First-principles data

Calculations on an In atom (with a share of the trapped electrons; neighbours O at 2.11, 2.22, 2.31 and 2.45 Å; nearest metal Ga at 2.69 Å; 3.39 Å from the defect) at interstitial H (charge -1; as a hydroxyl; nearest metals Ga at 2.4 Å, Ga at 2.5 Å, Ga at 2.7 Å, Ga at 2.8 Å and In at 3.2 Å) in amorphous In-Ga oxide (In:Ga = 1:2) with LAK ΔSCF on r2SCAN geometries (remark: not checked against measurements; a learned potential made the glass; it may ionize in a larger cell; metals trap two of the electrons, and in HSE06 such forms are almost never as stable as charge +1; without the cell's charged background, about 0.2 eV higher per unit of positive charge) yield an In 3d chemical shift in binding energy, referenced to the average of all In sites in the defect-free film of -0.82 eV.
With LAK on r2SCAN geometries, we obtain for α-Ga2O3 (R-3c) with Zr on 3.12% of the Ga sites (1.3×10²¹ cm⁻³) (periodic array of neutral dopants, at the undoped r2SCAN lattice, no spin-orbit coupling) (remark: not checked against measurements) an εF − εc for the undoped host with a jellium background at matched electron concentration of 1.261 eV.
Calculations on AlAs (space group F-43m) (under a constant hydrostatic pressure of 8 GPa, in tension along [100], other stresses relaxed, stress and strain counted from the hydrostatic state) with DFT (r2SCAN) yield a d(Al–As) of the most stretched bond at tensile strain ε = 0% of 2.387 Å, a d(Al–As) of the most stretched bond at tensile strain ε = 1% of 2.389 Å, a d(Al–As) of the most stretched bond at tensile strain ε = 2.5% of 2.392 Å, a d(Al–As) of the most stretched bond at tensile strain ε = 5% of 2.399 Å, a d(Al–As) of the most stretched bond at tensile strain ε = 7.5% of 2.408 Å and a d(Al–As) of the most stretched bond at tensile strain ε = 10% of 2.418 Å.
Calculations on Be on Si's site next to interstitial O in 4H-SiC (space group P63mc) (in its lowest form at each charge) with hybrid DFT (HSE06) (remark: its two charges lie on unlike sites or axes; not checked against measurements) yield a thermodynamic transition level ε(0/-1) relative to the valence band maximum at a hydrostatic volumetric strain of -1.5% of 1.486 eV, a thermodynamic transition level ε(0/-1) relative to the valence band maximum at a hydrostatic volumetric strain of +1.5% of 1.331 eV, a CTL (0/-1) referenced to the valence band edge, +2% in-plane biaxial strain on (001) of 1.030 eV, a thermodynamic transition level (0/-1) relative to the valence band maximum, uniaxial stress along [100] giving -1% strain, energetically preferred orientation of 1.479 eV and a thermodynamic transition level (0/-1) relative to the valence band maximum, uniaxial stress along [100] giving +1% strain, energetically preferred orientation of 1.358 eV.
With hybrid DFT (HSE06), we obtain for the (O_P + O_P) complex in InP (indium(III) phosphide) (charge +1, spin 1/2, about Cs symmetry, nucleus: P with 4 In at 2.56 to 2.63 Å, 4.46 Å from the atom with the most spin, mean of 2 alike) (remark: this charge is never the stable one) a spin density integrated over the atom's Voronoi cell of 0.018 electrons, a local s-channel spin population (PAW-sphere projection) of 0.002 electrons, an atomic p spin population ρp (PAW sphere) of 0.007 electrons and a d-orbital spin population in the atom's PAW sphere of 0.001 electrons.
With LAK on r2SCAN geometries, we obtain for a Zn atom (bonded to 3 O; to 4 O without the defect; 2.33 Å from the defect) at an O vacancy (charge +2; the missing O was bonded to 2 Ga and 1 Zn; nearest metals Zn at 2.3 Å, Ga at 2.9 Å, Ga at 2.9 Å, Zn at 3.0 Å and Zn at 3.2 Å) in amorphous gallium-zinc oxide (1:5 Ga:Zn) (remark: such values missed their lab check; a learned potential made the glass; includes a lasting rearrangement of the glass) a ⁶⁷Zn quadrupolar coupling constant C_Q of 49.8 MHz.
With r2SCAN ΔSCF on r2SCAN+rVV10 geometries, we obtain for a surface Zn atom (bonded to 3 O, and to Si of the adsorbate; 0.3 Å above the adsorbate-free surface's top heavy atom) beside the adsorbed product of the step Si2Cl6 → SiCl3* + SiCl3* (SiCl3 = trichlorosilyl) on clean wz-ZnO(10-10) surface (coverage 0.75 × 10¹⁴ cm⁻²) (remark: its lab check passed, but had no case like this; its calibration, in a metal, may not carry over; the product may have lower forms) an EB(Zn 2p3/2) (adsorbate-free surface E_vac = 0, calibrated to one experimental line) of 1026.91 eV.
Calculations on interstitial H near the interfaces of the Si(001)/SiO2/Hf0.5Zr0.5O2 stack (0.7 Å into the amorphous SiO2 from interface 2, the first interface of SiO2 with Hf0.5Zr0.5O2, bonded to 1 O at charge +1, bonded to 1 Hf + 1 Zr at charge -1) with DFT (r2SCAN) (remark: one site in one model; shallow levels aren't counted; its depth differs with its charge) yield a stable charge state q for EF = EV (Si) of 1 e and a stable charge state at the Si CBM of -1 e.
With LC-ωPBE-D3(BJ)/SMD//B3LYP-D4, we obtain for Si-Ge bond oxidation in an aqueous medium with HO2⁻ as the oxidant (SiGe represented by a SiH2(GeH3)-GeH3 cluster) (etchant conc. 1 M, multistep oxidation, 0 extra explicit H2O) (remark: this method missed its lab check; another path, with a much lower barrier, may be taken instead; with so few waters the barrier may be far off; ωB97M-V's barriers for Ge and SiGe are far above those from measured etch rates) an activation free energy at 25 °C (largest rise from the reactants or any earlier minimum) of 43.7 kJ/mol and a log10 of the reaction rate per bond in 1/s from the Eyring equation at 25 °C with 1 M etchant of 5.1.
With LAK on r2SCAN geometries, we obtain for a Zn atom (bonded to 4 O; 3.86 Å from the defect) at interstitial H (charge -1; as a hydroxyl; nearest metals Ga at 2.4 Å, Ga at 2.4 Å, In at 2.8 Å, Ga at 2.9 Å and Ga at 3.0 Å) in amorphous indium gallium zinc oxide with an atomic ratio of In:Ga:Zn = 1:2:1 (remark: such values missed their lab check; a learned potential made the glass; it may ionize in a larger cell; metals trap two of the electrons, and in HSE06 such forms are almost never as stable as charge +1; includes a lasting rearrangement of the glass) a ⁶⁷Zn quadrupolar coupling constant C_Q of -19.7 MHz.
Calculations on the reaction MoH2Cp2* + O* → MoH2(Cp)* + cyclo[CH(O)CHCHCHCH]* on Mo(110) with r2SCAN+rVV10//rev-vdW-DF2 (remark: the same calculation in rev-vdW-DF2 missed its lab check; an adsorbate's ring lies on the surface, and has nearly left its metal) yield an activation energy relative to the separately adsorbed reactants of 2.70 eV.
Calculations on the reaction BHF2* → BHF* + F* on Rh(100) with RPBE//rev-vdW-DF2 (remark: not checked against measurements) yield a reaction energy E_rxn, non-interacting separate adsorbates of 0.98 eV.
Calculations on the entrance-channel complex of the gas-phase MoO2(CH3)Br + Al(CH3)3 → MoO2(CH3)2 + Al(CH3)2Br exchange reaction (singlet state) with PW6B95-D3(BJ)//ωB97X-D3(BJ) (remark: not checked against measurements) yield an enthalpy change from the free reactants at 298 K of -86.6 kJ/mol.
With rev-vdW-DF2//r2SCAN+rVV10, we obtain for the reaction H2S(g) → SH* + H* (dissociative adsorption; SH goes to the Ge adatom and H to the Ge rest atom) at an adatom and the nearest rest atom (bare Ge and bare Ge) on clean Ge(111)-2×2 with adatoms (1.66 nm² cell) (remark: not checked against measurements) an adsorption energy before reaction, E(adsorbed) − E(separated) of -0.27 eV and an E(product) − E(separated reactants) of -0.84 eV.
With r2SCAN ΔSCF on r2SCAN+rVV10 geometries, we obtain for a surface Ta atom (bonded to 3 N, and to Cl and Mo of the adsorbate; 0.1 Å above the adsorbate-free surface's top heavy atom) beside reacted MoCl5 (split into Cl2Mo (on Ta) and 3 × Cl (on Ta)) on bare θ-TaN(0001), ending in Ta (coverage 1.12 × 10¹⁴ cm⁻²) (remark: its lab check passed, but had no case like this; the surface is metastable, as it has a lower form; other products may be lower) a Ta 4f7/2 chemical shift referenced to the substrate's own Ta 4f7/2 line of -0.66 eV, a Ta 4f7/2 initial-state shift vs. the substrate line of -0.30 eV and a core-hole screening contribution to the Ta 4f7/2 BE shift relative to the substrate signal of -0.36 eV.
With r2SCAN+rVV10, we obtain for polar orthorhombic (Pca21) Hf0.5Zr0.5O2 (clamped to the polar phase's (101) plane at +3% biaxial strain, in its own lowest orientation, one quasi-random Hf16Zr16O64 cell) an effective CN of Hf of 6.6, an average bond length lav of Hf of 2.145 Å, an effective CN of Zr of 6.5, an average bond length lav of Zr of 2.154 Å, an effective CN of O of 3.3 and an average bond length lav of O of 2.151 Å.